Calculated properties

Compound; Symmetry; Functional; Result
Pd6ZnSb; P4/mmm; r²SCAN; "ε2 at 3 eV excluding the intraband (Drude) term 13; ε2 at 5 eV excluding the intraband (Drude) term 5.8"
BiPt2Te2; #194; r²SCAN+rVV10; "ε2 at 0.5 eV excluding the intraband (Drude) term 61; ε2 at 0.75 eV excluding the intraband (Drude) term 71; ε2 at 1 eV excluding the intraband (Drude) term 65; ε2 at 1.25 eV excluding the intraband (Drude) term 32; ε2 at 1.5 eV excluding the intraband (Drude) term 23; ε2 at 2 eV excluding the intraband (Drude) term 22"
CeNi2P2; #139; r²SCAN; "ε2 at 3 eV excluding the intraband (Drude) term 11; ε2 at 5 eV excluding the intraband (Drude) term 10"
Ni8PtZr3; #160; r²SCAN; "ε2 at 0.5 eV excluding the intraband (Drude) term 112; ε2 at 0.75 eV excluding the intraband (Drude) term 69; ε2 at 1 eV excluding the intraband (Drude) term 57; ε2 at 1.25 eV excluding the intraband (Drude) term 50; ε2 at 1.5 eV excluding the intraband (Drude) term 44; ε2 at 2 eV excluding the intraband (Drude) term 26"
V2B; I4/mcm; r²SCAN; "ε2 at 3 eV excluding the intraband (Drude) term 21; ε2 at 5 eV excluding the intraband (Drude) term 14"
Al5Ba4InSr; #187; r²SCAN; "ε2 at 3 eV excluding the intraband (Drude) term 14; ε2 at 5 eV excluding the intraband (Drude) term 4.1"
In2Mg2SrZn2; #166; r²SCAN; "ε2 at 0.5 eV excluding the intraband (Drude) term 13; ε2 at 0.75 eV excluding the intraband (Drude) term 16; ε2 at 1 eV excluding the intraband (Drude) term 22; ε2 at 1.25 eV excluding the intraband (Drude) term 28; ε2 at 1.5 eV excluding the intraband (Drude) term 30; ε2 at 2 eV excluding the intraband (Drude) term 31"
Co2InIr2ZnZr2; #115; r²SCAN; "ε2 at 0.5 eV excluding the intraband (Drude) term 34; ε2 at 0.75 eV excluding the intraband (Drude) term 37; ε2 at 1 eV excluding the intraband (Drude) term 22; ε2 at 1.25 eV excluding the intraband (Drude) term 16; ε2 at 1.5 eV excluding the intraband (Drude) term 16; ε2 at 2 eV excluding the intraband (Drude) term 17"
BiCa2Rh3; #166; r²SCAN; "ε2 at 3 eV excluding the intraband (Drude) term 8.3; ε2 at 5 eV excluding the intraband (Drude) term 6.8"
Y2RuAu; Fm-3m; r²SCAN; "ε2 at 3 eV excluding the intraband (Drude) term 11; ε2 at 5 eV excluding the intraband (Drude) term 8.8"
Y3Ag2Zn; P4/mmm; r²SCAN; "ε2 at 0.5 eV excluding the intraband (Drude) term 78; ε2 at 0.75 eV excluding the intraband (Drude) term 53; ε2 at 1 eV excluding the intraband (Drude) term 29; ε2 at 1.25 eV excluding the intraband (Drude) term 16; ε2 at 1.5 eV excluding the intraband (Drude) term 12; ε2 at 2 eV excluding the intraband (Drude) term 11"
CCaCuFe; #129; r²SCAN; "ε2 at 0.5 eV excluding the intraband (Drude) term 45; ε2 at 0.75 eV excluding the intraband (Drude) term 75; ε2 at 1 eV excluding the intraband (Drude) term 33; ε2 at 1.25 eV excluding the intraband (Drude) term 21; ε2 at 1.5 eV excluding the intraband (Drude) term 13; ε2 at 2 eV excluding the intraband (Drude) term 13"
AuMg3; #194; r²SCAN; "ε2 at 3 eV excluding the intraband (Drude) term 10; ε2 at 5 eV excluding the intraband (Drude) term 2.5"
Ge3La2MgZn4; #115; r²SCAN; "ε2 at 3 eV excluding the intraband (Drude) term 22; ε2 at 5 eV excluding the intraband (Drude) term 7.3"
Hf2NiV3; #166; r²SCAN; "ε2 at 3 eV excluding the intraband (Drude) term 16; ε2 at 5 eV excluding the intraband (Drude) term 8.8"
Nb3Pt4Al2; C2/m; r²SCAN; "ε2 at 3 eV excluding the intraband (Drude) term 17; ε2 at 5 eV excluding the intraband (Drude) term 11"